DFT results

Task: estimate the RPBE//rev-vdW-DF2 result for N(CH₃)₂-precovered (3.7 nm⁻²), Si-terminated Mo₃Si(110) with adsorbed MoBr₄ (slab cell with a surface area of 1.35 nm²) (remark: the same calculation in rev-vdW-DF2 missed its lab check on clean surfaces; the layer rearranges into a higher form than its reference, and a lower one may exist; it may split as it lands; the search may have missed a lower arrangement of the layer).
Answer: adsorption energy penalty vs. the clean surface (positive = weaker binding) 2.60 eV

Q: What does r2SCAN+rVV10//rev-vdW-DF2 give for CH₃ adsorbed on Ru(0001) precovered with 1.3 dmbd per nm² (1.59 nm² cell, dmbd: 2,3-dimethylbutadiene) (remark: the same calculation in rev-vdW-DF2 missed its lab check on clean surfaces; the clean surface's cell may differ in width)?
A: The adsorption energy penalty vs. the clean surface (positive = weaker binding) is 0.16 eV.

Task: estimate the RPBE//rev-vdW-DF2 result for H2 adsorbed on Si-terminated NiSi2(111) precovered with 13.0 Ni per nm² (1.15 nm² cell) (remark: the same calculation in rev-vdW-DF2 missed its lab check on clean surfaces; it binds differently on the clean surface).
Answer: adsorption energy penalty vs. the clean surface (positive = weaker binding) -0.32 eV

Q: What does r2SCAN+rVV10//rev-vdW-DF2 give for N(ads) on Rh(111) carrying 1.3 preadsorbed hfac ligands per square nanometre (1.57 nm² cell, hfac: hexafluoroacetylacetonate) (remark: the same calculation in rev-vdW-DF2 missed its lab check on clean surfaces; the slab's lower magnetic state isn't used; the clean surface's cell may differ in width)?
A: The adsorption energy penalty vs. the clean surface (positive = weaker binding) is 0.06 eV.

Q: What does RPBE//rev-vdW-DF2 give for additional H adatom on Al/Sc-terminated Al₃Sc(111) already covered with 10.3 H per nm² (slab cell with a surface area of 2.03 nm²) (remark: the same calculation in rev-vdW-DF2 missed its lab check on clean surfaces; the clean surface's cell may differ in width)?
A: The adsorption energy penalty vs. the clean surface (positive = weaker binding) is 0.39 eV.

Q: What does rev-vdW-DF2 give for Ir(C2H4)2Cp adsorbed on Ir(111) precovered with 1.2 (Cp) per nm² (slab cell with a surface area of 1.61 nm²) (remark: this method missed its lab check on clean surfaces; it binds differently on the clean surface)?
A: The adsorption energy penalty vs. the clean surface (positive = weaker binding) is 0.23 eV.

Q: What does rev-vdW-DF2 give for MoOF₄ on the (110) surface of molybdenum precovered with 10.7 NH species per nm² (slab cell with a surface area of 1.12 nm²) (remark: this method missed its lab check on clean surfaces; it may split as it lands)?
A: The adsorption energy penalty vs. the clean surface (positive = weaker binding) is 1.07 eV.

Task: estimate the RPBE//rev-vdW-DF2 result for SiH₄ on the Si-terminated (101̄2) surface of NbSi₂ precovered with 16.3 F/nm² (slab cell with a surface area of 1.53 nm²) (remark: the same calculation in rev-vdW-DF2 missed its lab check on clean surfaces; the surface itself rearranges; it may split as it lands; an adsorbed state may be short-lived; the layer has a lower arrangement that the search missed; may include a further rebuilding of the surface; it binds differently on the clean surface).
Answer: adsorption energy penalty vs. the clean surface (positive = weaker binding) 0.35 eV

Q: What does RPBE//rev-vdW-DF2 give for Al(N(CH3)2)3 adsorbed on Al-terminated θ-CuAl2(001) precovered with 6.6 I per nm² (1.83 nm² cell) (remark: the same calculation in rev-vdW-DF2 missed its lab check on clean surfaces; it binds differently on the clean surface)?
A: The adsorption energy penalty vs. the clean surface (positive = weaker binding) is 1.48 eV.

Q: What does RPBE//rev-vdW-DF2 give for SiH₃CH₃ adsorbed on the C₆H₆-precovered, Si-terminated C54-TiSi₂(111) surface (1.7 C₆H₆/nm²) (slab cell with a surface area of 1.82 nm²) (remark: the same calculation in rev-vdW-DF2 missed its lab check on clean surfaces; an adsorbed state may be short-lived; the clean surface's cell may differ in width; it binds differently on the clean surface)?
A: The adsorption energy penalty vs. the clean surface (positive = weaker binding) is 0.08 eV.

Q: What does rev-vdW-DF2 give for SiH₃SiH₂SiH₂ adsorbed on Si-terminated IrSi(011) (axes b < a < c) precovered with 5.1 F per nm² (slab cell with a surface area of 1.57 nm²) (remark: this method missed its lab check on clean surfaces; an adsorbate has partly split; an adsorbed state may be short-lived)?
A: The adsorption energy penalty vs. the clean surface (positive = weaker binding) is 0.61 eV.

Q: What does RPBE//rev-vdW-DF2 give for Mo(PF3)6 adsorbed on Si-terminated tetragonal MoSi2(112) precovered with 19.4 Mo per nm² (1.65 nm² cell) (remark: the same calculation in rev-vdW-DF2 missed its lab check on clean surfaces; it binds differently on the clean surface)?
A: The adsorption energy penalty vs. the clean surface (positive = weaker binding) is 0.17 eV.

Task: estimate the rev-vdW-DF2 result for AlH3(N(CH3)3) adsorbed on Al-terminated Al3Ti(110) precovered with 3.6 N(CH3)2 per nm² (slab cell with a surface area of 1.4 nm²) (remark: this method missed its lab check on clean surfaces; an adsorbed state may be short-lived; it may split as it lands; it binds differently on the clean surface).
Answer: adsorption energy penalty vs. the clean surface (positive = weaker binding) 0.93 eV

Q: What does RPBE//rev-vdW-DF2 give for Al(CH3)2Cl adsorbed on Al/Ni-terminated NiAl(110) precovered with 2.4 dmap per nm² (1.64 nm² cell, dmap: 1-dimethylamino-2-propoxide) (remark: the same calculation in rev-vdW-DF2 missed its lab check on clean surfaces; the layer has a lower arrangement that the search missed; the clean surface's cell may differ in width)?
A: The adsorption energy penalty vs. the clean surface (positive = weaker binding) is 0.31 eV.

Task: estimate the RPBE//rev-vdW-DF2 result for RhCl₃(ads) on (Al,Rh)-terminated RhAl(110) with H preadsorbed at 11.9 nm⁻² (slab cell with a surface area of 1.01 nm²) (remark: the same calculation in rev-vdW-DF2 missed its lab check on clean surfaces; it may split as it lands; an adsorbed state may be short-lived).
Answer: adsorption energy penalty vs. the clean surface (positive = weaker binding) 0.03 eV

Q: What does r2SCAN+rVV10//rev-vdW-DF2 give for Ta(CH3)3Cl2 adsorbed on Al-terminated Al3Ta(110) precovered with 7.2 CH3 per nm² (1.4 nm² cell) (remark: the same calculation in rev-vdW-DF2 missed its lab check on clean surfaces; the layer has a lower arrangement that the search missed; it binds differently on the clean surface)?
A: The adsorption energy penalty vs. the clean surface (positive = weaker binding) is 0.11 eV.